Q: What does B3LYP-D4/C-PCM with no outer waters give for the [Ti(C2H5O7P2)(OH)(H2O)3]⁻ anion in water (octahedral, doublet, ligand bound by 2 phosphoryl O, protonated at alcohol O and phosphoryl O; ligand, in any protonation state: 1-hydroxyethane-1,1-diphosphonate)?
A: The length of the O–H bond to the most positive H atom is 0.971 Å, the ZPE correction is 484.0 kJ/mol and the co-ordination number of the titanium centre is 6.

Q: What does B3LYP-D4/C-PCM with no outer waters give for [Ru(C2H3O2)(OH)(H2O)4] in water (octahedral, singlet, ligand bound by 1 carboxyl O; ligand, in any protonation state: acetate)?
A: The length of the O–H bond to the most positive H atom is 0.971 Å, the ZPE correction is 429.0 kJ/mol and the co-ordination number of the ruthenium centre is 6.

Q: What does B3LYP-D4/C-PCM with no outer waters give for aqueous [Sc(C2HO4)(H2O)5]²⁺ (distorted pentagonal bipyramidal, singlet, ligand bound by 2 carboxyl O, protonated at carboxyl O; ligand, in any protonation state: oxalate)?
A: The length of the O–H bond to the most positive H atom is 0.982 Å, the ZPE correction is 421.9 kJ/mol and the co-ordination number of the scandium centre is 7.

Task: estimate the B3LYP-D4/C-PCM with no outer waters result for [Co(C10H12N2O8)(OH)]3- in aqueous media (distorted octahedral, quartet, ligand bound by 2 amine N and 3 carboxyl O; ligand, in any protonation state: ethylenediaminetetraacetate).
Answer: length of the O–H bond to the most positive H atom 0.967 Å, ZPE correction 653.2 kJ/mol and co-ordination number of the cobalt centre 6

Task: estimate the B3LYP-D4/C-PCM with no outer waters result for the aqueous [Ru(C2H3N3)2(OH)(H2O)3]²⁺ ion (octahedral, doublet, ligand bound by 2 ring N, protonated at ring N ×2; ligand, in any protonation state: 1,2,4-triazole).
Answer: length of the O–H bond to the most positive H atom 0.973 Å, ZPE correction 565.5 kJ/mol and co-ordination number of the ruthenium centre 6

Task: estimate the B3LYP-D4/C-PCM with no outer waters result for aqueous [Rh(C2H3O2)(H2O)5]²⁺ (octahedral, singlet, ligand bound by 1 carboxyl O; ligand, in any protonation state: acetate).
Answer: length of the O–H bond to the most positive H atom 0.976 Å, ZPE correction 474.1 kJ/mol and co-ordination number of the rhodium centre 6

Task: estimate the B3LYP-D4/C-PCM with no outer waters result for [Ba(H2SiO4)(H2O)8] in water (distorted capped square antiprismatic, singlet, ligand bound by 1 O, protonated at O ×2; ligand, in any protonation state: silicate).
Answer: length of the O–H bond to the most positive H atom 0.969 Å, ZPE correction 586.6 kJ/mol and co-ordination number of the barium centre 9

Q: What does B3LYP-D4/C-PCM with no outer waters give for the [Hf(C2H4NO2)2(OH)3]⁻ anion in water (pentagonal bipyramidal, singlet, ligand bound by 2 amine N and 2 carboxyl O; ligand, in any protonation state: glycinate)?
A: The length of the O–H bond to the most positive H atom is 0.965 Å, the ZPE correction is 464.6 kJ/mol and the co-ordination number of the hafnium centre is 7.